Simulation summary

Ir [Fm-3m], (111) cleavage with Cu replacing Ir atoms at the fracture plane, Γ_Cu = 3.91 nm⁻² (1 per 4 primitive 2D cells), cell charge q = 0, cleaved between atomic planes spaced by 2.22 Å
functional: RPBE on rescaled r2SCAN geometries
remark: not checked against measurements
rigid ΔW_sep per Cu atom (doped minus pure crystal): -0.21 eV
maximum traction under rigid separation (estimated at the r2SCAN peak-traction opening): 34.7 GPa
relative change in peak traction compared with the pure crystal, estimated at the r2SCAN peak opening: -7.1 %

CoSi2 [Fm-3m], (111) cleavage with Cu replacing Co atoms at the fracture plane, CaF2-type structure, Cu areal density 2.05 nm⁻² or 1 per 4 in-plane primitive cells, neutral supercell, cut between layers spaced 1.53 Å, Si outermost on both faces
functional: r2SCAN+rVV10 on r2SCAN geometries
remark: not checked against measurements
rigid ΔW_sep per Cu atom (doped minus pure crystal): -0.47 eV
maximum traction under rigid separation (estimated at the r2SCAN peak-traction opening): 30.9 GPa
relative change in peak traction compared with the pure crystal, estimated at the r2SCAN peak opening: -3.0 %